Simulation summary

Q: What does DFT (PBEsol) give for Ti(SeO3)2 (P21)?
A: The heat of formation is -1.58 eV/atom.

Q: What does r²SCAN+rVV10 give for TlPb2SbTe4 (Cmmm)?
A: The heat of formation is -0.36 eV/atom.

Task: estimate the DFT (r2SCAN) result for Rh3In (P63/mmc).
Answer: heat of formation -0.20 eV/atom

Task: estimate the DFT (PBE) result for Nb4PN2Cl2 (R3m).
Answer: heat of formation -1.00 eV/atom

Task: estimate the DFT (r2SCAN) result for Ca2NdAlO5 (P4mm).
Answer: heat of formation -3.39 eV/atom

Q: What does DFT (r2SCAN) give for LiYC (Cmcm)?
A: The heat of formation is 0.02 eV/atom.

Q: What does DFT (r2SCAN) give for NaWB3O8 (P1)?
A: The heat of formation is -2.44 eV/atom.

Task: estimate the DFT (r2SCAN) result for LiPd2Al (P4/mmm).
Answer: heat of formation -0.75 eV/atom

Q: What does r²SCAN+rVV10 give for BaCdSb2 (P4/nmm)?
A: The heat of formation is -0.77 eV/atom.

Q: What does DFT (r2SCAN) give for KCu4P2 (R-3m)?
A: The heat of formation is -0.26 eV/atom.

Task: estimate the r²SCAN+rVV10 result for RbNaZnTe2 (C2/c).
Answer: heat of formation -0.92 eV/atom

Task: estimate the DFT (r2SCAN) result for LiMgF3 (P-1).
Answer: heat of formation -3.54 eV/atom

Task: estimate the r²SCAN+D3 result for NbAs2S2 (R3m).
Answer: heat of formation -0.72 eV/atom

Q: What does DFT (r2SCAN) give for Tl2CuIn3Se6 (R3m)?
A: The heat of formation is -0.58 eV/atom.

Task: estimate the r²SCAN+rVV10 result for Pa5AlSb3 (P63/mcm).
Answer: heat of formation -0.47 eV/atom

Task: estimate the rev-vdW-DF2 result for HfBe2H (P-6m2).
Answer: heat of formation -0.27 eV/atom

Task: estimate the hybrid DFT (HSE06) result for Ga6S7 (P3m1).
Answer: heat of formation -0.74 eV/atom

Task: estimate the DFT (r2SCAN) result for Ca3FeAs3 (Pnma).
Answer: heat of formation -1.09 eV/atom

Q: What does HSE06+D3 give for Cd2IBr3 (Pmn21)?
A: The heat of formation is -0.88 eV/atom.

Q: What does r²SCAN+rVV10 give for Tl3SbS4 (P-1)?
A: The heat of formation is -0.39 eV/atom.

Q: What does DFT (r2SCAN) give for SrBi7 (Pm-3m)?
A: The heat of formation is -0.08 eV/atom.

Task: estimate the DFT (r2SCAN) result for SrCa(TeO3)2 (P21/m).
Answer: heat of formation -2.09 eV/atom

Q: What does DFT (r2SCAN) give for perovskite PrCoO3 (Pnma) (no spin)?
A: The heat of formation is -2.49 eV/atom.

Q: What does DFT (r2SCAN) give for YSbP4 (P21/m)?
A: The heat of formation is -0.54 eV/atom.

Q: What does DFT (r2SCAN) give for Tc2CH (P63/mmc)?
A: The heat of formation is -0.03 eV/atom.

Task: estimate the DFT (r2SCAN) result for MoSi (P213).
Answer: heat of formation -0.32 eV/atom

Q: What does r²SCAN+rVV10 give for Ta2O5 (tantalum pentoxide) (C2/m)?
A: The heat of formation is -3.10 eV/atom.
In experiments on Ta2O5 (phase not stated), the formation enthalpy is -2090.9 kJ/mol (298 K).

Task: estimate the DFT (r2SCAN) result for Ba2CuO2F (R-3m).
Answer: heat of formation -2.58 eV/atom

Task: estimate the DFT (r2SCAN) result for Rb2WO4 (rubidium tungstate) (C2/m).
Answer: heat of formation -2.36 eV/atom

Task: estimate the DFT (r2SCAN) result for CaMgCu3Zn (P-6m2).
Answer: heat of formation -0.10 eV/atom

Q: What does DFT (r2SCAN) give for CsTaO3 (cesium tantalate) (Fd-3m)?
A: The heat of formation is -2.78 eV/atom.

Task: estimate the r²SCAN+rVV10 result for Lu4ReTe2 (R-3m).
Answer: heat of formation -0.44 eV/atom